Calculated properties

Crystal & Space group & Functional & Result & experimental value \\
\hline
TlAgS & Pnma, No. 62 & HSE06 & calculated direct band gap 1.43 eV; calculated electronic band gap E_g with SOC included 1.25 eV & - \\
Co3O4 & I-4 & r2SCAN+U & calculated direct band gap 1.34 eV & - \\
YAuSe2 & Pnnm & HSE06 & calculated direct band gap 2.08 eV & - \\
δ-LiAlO2 & - & r2SCANh & calculated direct band gap 8.43 eV; crystallographic density D_x 3.56 g/cc; energy relative to competing phases 31 meV per atom & density 3.51 g/cm³ (δ) \\
NaInF4 & I41/amd & HSE06 & calculated direct band gap 5.96 eV & - \\
GaCr2VO6 & R3, No. 146 & r2SCAN+rVV10 & calculated direct band gap 0.90 eV & - \\
NaGaSiS4 & I-4, No. 82 & HSEsol & calculated direct band gap 3.94 eV; crystallographic density D_x 2.50 g/cc; energy relative to competing phases 13 meV per atom & - \\
KBaHgBi & P4/nmm & HSE06 & calculated direct band gap 1.25 eV & - \\
NaAs3O4Cl2 & P1 & r2SCANh & calculated direct band gap 4.66 eV; crystallographic density D_x 2.98 g/cc & - \\
Tl2Ti(BO3)2 & R-3, No. 148 & r2SCAN+rVV10 & calculated direct band gap 2.37 eV & - \\
CdSnF6 & R-3, No. 148 & HSE06 & calculated direct band gap 6.19 eV; crystallographic density D_x 4.22 g/cc & - \\
Lu2ZnTiO6 & R3, No. 146 & r²SCAN & calculated direct band gap 3.53 eV & - \\
BaU2O7 & I4/mmm & HSE06 & calculated direct band gap 3.27 eV & - \\
Th2GeTe2 & R-3m & r2SCAN+rVV10 & calculated direct band gap 0.44 eV & - \\
Pb(AsF6)F3 & C2/c & HSE06 & calculated direct band gap 4.41 eV & - \\
NaY(PO4)F & C2/m, No. 12 & HSE06 & calculated direct band gap 7.59 eV & - \\